Ti/2H-WS₂ (adatom on a free-standing monolayer, εxx = εyy = +2%); HSE (remark: such sites, shapes and spins missed their lab check); vertical distance of Ti above the outermost atomic plane, charge +1: 1.57 Å; net Bader charge of Ti in the +1 charge state: 1.14 e; total spin moment, charge state 0: 0.0 μ_B; nearest-neighbour Ti–S distance in charge state 0: 2.12 Å; net Bader charge of Ti in the 0 charge state: 1.44 e